r²SCAN+rVV10 predicts that polar orthorhombic HfO₂ (Pca2₁) with N on 3.12% of anion sites, charge-compensated by vacancies on 1.56% of O sites ((001)-oriented film, 0% biaxial strain, Hf₃₂O₆₁N₂ supercell) has a ⟨Z*⟩ of Hf of 5.16 e, a ⟨Z*⟩ of O of -2.61 e and a ⟨Z*⟩ of N of -3.05 e.